formula	method	remark	shortest adsorbate-surface Ru-Ru bond length [Å]	shortest C–Ru bond length between adsorbate and surface [Å]	shortest O–Ru bond length between adsorbate and surface [Å]	shortest Cl–Ru bond length between adsorbate and surface [Å]	shortest H–Ru bond length between adsorbate and surface [Å]	Ru–C bond length in the adsorbate [Å]
Ru(0001) with adsorbed RuHCl(CO)3	rev-vdW-DF2	a ligand is bound by another atom than usual; some starts fell apart, so it may be short-lived	2.67	2.03	2.22	2.42	1.93	1.92